Calculated properties

compound  space group  case  method  result
monoclinic Pd5Ag2  C2/c  -  GGA-PBEsol  bulk elastic modulus 174 GPa
δ-AuSn  P6_3/mmc  rhenium incorporated on the tin sublattice, 1/16 substitution  HISS  D(E) averaged from about 0.4 eV below to about 0.4 eV above E_F 0.275 states/eV per atom; spin polarisation near the Fermi level 2.35 %; largest on-site spin moment 3.715 Bohr magnetons